Within DFT (LDA), FeNi2Cu (space group P4/mmm) is found to have a net magnetization of 0.8 μB per atom. NaDyS2 (space group R-3m) (biaxially strained by +1% in the (11-20) plane) was studied in DFT-PBEsol, where its net magnetization equals 1.2 μB per atom. Within hybrid DFT (HSE06), ScSbNi2O6 (space group R3) (biaxially strained by -1% in the (11-20) plane) (remark: not the ground state) is found to have a net magnetization of 0.4 μB per atom. Within DFT-PBEsol, WIrTiAl (space group F-43m) (same cell size and shape as NbIrTiAl) is found to have a net magnetization of 0.1 μB per atom.